DFT results

* bare Mo(110) slab, reaction [C5H13O2Si]* + Mo(CO)6 → [C5H13O2Si]Mo(CO)5* + CO at a full inhibitor layer of trimethoxy(propyl)silane (bound by Si(nPr)(OMe)3 → SiC5H13O2* + CH2O* + ½ H2; 2.0 per nm²), slab cell with a surface area of 1.54 nm²: optB88-vdW//r2SCAN+rVV10 (remark: not checked against measurements) reaction energy with the products still adsorbed, referenced to the separated reactants -0.97 eV, reaction energy between isolated reactants and isolated products 0.86 eV
* splitting of adsorbed SiH2N(C(CH3)(NCH3))(CH3) into surface-bound SiH2 and N,N'-dimethylacetamidinate fragments on the (0001) face of ruthenium, Me-amd: N,N'-dimethylacetamidinate: RPBE//rev-vdW-DF2 (remark: not checked against measurements) ΔE of reaction with adsorbates at infinite separation -0.38 eV